Computed values

Zn3CdO4 (#215) by DFT-HSE06 (remark: doubtful: it includes the strain energy of another functional's geometry) → energy of mixing from ZnO and CdO in the F-43m structure 25.56 meV/atom
YSc2N3 (#63), C substitutional on N (C_N) (next to 4 Sc and 2 Y), C doping level: 8.33% by DFT-PBEsol (remark: doubtful) → net spin moment of the cell 0.106 μB, largest spin moment on one atom 0.055 μB
MgCu2-type SrAl2 (Fd-3m), neutral Sr-on-Al antisite, 48-atom cell by DFT-PBEsol (remark: doubtful: the average over energy may be far from the value at the Fermi level itself, and can even change the other way) → density of states within about 0.4 eV of the Fermi level 0.538 states/eV per atom
In2PAs (#160), (11-20)-oriented surface, 8.6-Å-thick slab by DFT-r2SCAN → electron affinity 4.01 eV
Hf2SnS6 (#12), isolated sheet, layer count 1 by rev-vdW-DF2 → ionization energy 6.70 eV
wurtzite gallium arsenide (#186), (11-20)-oriented surface, 12.0-Å-thick slab by DFT-PBEsol → surface energy 0.61 J/m2; vs measured: GaAs (F-43m): surface energy 0.73 J/m² (single crystal, (110) face, indentation bend fracture)
WCoAl (P3112), (0001) surface, 8.5 Å film by DFT-PBEsol → density of states within about 0.2 eV of the Fermi level 0.706 states/eV per atom
WSSe (#160), isolated sheet, 2-layer slab by PBE+D3(BJ) (remark: doubtful) → electron affinity 3.28 eV
Mg10AlIn3 (#8) by DFT-PBE → energy of formation -0.06 eV/atom
Ti2Sn2S7Se (#8), isolated sheet, layer count 1 by DFT (LDA) (remark: doubtful: it includes the strain energy of another functional's geometry) → energy of formation -0.87 eV/atom
Mg4ZnO5 (#12) by rigid-ion Morse (force field) (remark: without LO-TO splitting) → top optical phonon 665 cm-1
silver subfluoride (Ag2F) (#164), (11-20)-oriented surface, 4.6-Å-thick slab by r2SCAN+SOC → density of states within about 0.2 eV of the Fermi level 0.238 states/eV per atom
Mo2S3Se (#11), isolated sheet, layer count 1 by PET-MAD-S 1.6+D3(BJ) (machine-learned potential) → energy of formation -0.91 eV/atom
RuCoIr2Si8 (#65) by DFT-PBEsol → density of states within about 0.4 eV of the Fermi level 0.422 states/eV per atom
ThCr2Si2-type SrCo2P2, (101)-oriented surface, 7.1-Å-thick slab by DFT-PBEsol → mean distance to the nearest neighbour 2.329 Å, distance between the film's outermost nuclei 6.012 Å, shortest distance between two atoms 2.106 Å
ZrSnTe4 (#156) by DFT-PBE → density of states within about 0.4 eV of the Fermi level 0.430 states/eV per atom